Calculated properties

| formula | space group | theory | result |
|---|---|---|---|
| chalcopyrite Ga0.5Al0.5N | - | r2SCAN meta-GGA | effective mass of conduction electrons within the a–b plane 0.27 m0; electron effective mass along c 0.27 m0 |
| Rb2Ag2SrBr6 | C2/m, No. 12 | r²SCAN+rVV10 | electron effective mass me* at 12° from a 0.37 m0; me* along b 0.38 m0; me* (12° from c*) 0.49 m0 |
| V5W3O20 | P1 | r²SCAN+U | electron effective mass me* (8° off the b-axis) 14 m0; electron effective mass me* at 9° from a 26 m0 |
| C7H9CoNO7 | P-1, No. 2 | r²SCAN+U+rVV10 | effective mass of electrons at an angle of 26° to the normal of the (100) plane 6.0 m0; electron effective mass me* (14° off the b-axis) 12 m0 |
| HfSnSe3 | Pnma, No. 62 | r²SCAN+rVV10 | me* along b 0.21 m0; electron effective mass along c 7.8 m0; electron effective mass along [100] 11 m0 |
| K2Li2TiS4 | P4_2/mcm, No. 132 | r2SCAN meta-GGA | effective mass of conduction electrons within the a–b plane 2.7 m0; electron effective mass along c 2.1 m0 |
| Ag2CuCdBr6 | P1 | r²SCAN+rVV10 | effective mass of electrons at an angle of 4° to [11−1] 2.3 m0; effective mass of electrons at an angle of 13° to [1−11] 16 m0; effective mass of electrons at an angle of 25° to [1−1−1] 45 m0 |
| TlAgMg2S4 | I-42m | r2SCAN meta-GGA | effective mass of conduction electrons within the a–b plane 0.24 m0; electron effective mass along c 0.30 m0 |
| K2PmDySe4 | P2/m, No. 10 | r²SCAN+rVV10 | me* along b 0.47 m0; electron effective mass me* at 2° from a 0.50 m0; me* (2° from c*) 0.76 m0 |
| Sr3CaPo4 | Cmmm | r²SCAN+rVV10 | me* along b 0.35 m0; electron effective mass along [100] 0.37 m0; electron effective mass along c 0.37 m0 |
| La6TiGe2S14 | P3, No. 143 | r2SCAN meta-GGA | effective mass of conduction electrons within the a–b plane 1.8 m0; electron effective mass along c 0.74 m0 |
| Sr2HgAs2 | Cmc2_1, No. 36 | r²SCAN+rVV10 | me* along b 0.10 m0; electron effective mass along [100] 0.13 m0; electron effective mass along c 0.13 m0 |
| Ca2ZrVO6 | P2_1/c, No. 14 | r²SCAN+U | me* along b 0.72 m0; electron effective mass along [100] 1.1 m0 |
| Na3Sm3HfS8 | R-3m | r2SCAN meta-GGA | effective mass of conduction electrons within the a–b plane 0.46 m0; electron effective mass along c 2.0 m0 |
| CaFeV(P2O7)2 | P1, No. 1 | r²SCAN+U | effective mass of electrons at an angle of 11° to [11−1] 40 m0; effective mass of electrons at an angle of 30° to [1−11] 48 m0 |
| Tl2BeBr4 | P2_1/m, No. 11 | r²SCAN+rVV10 | me* along b 0.41 m0; effective mass of electrons at an angle of 12° to [10−1] 0.45 m0; effective mass of electrons at an angle of 7° to [101] 0.62 m0 |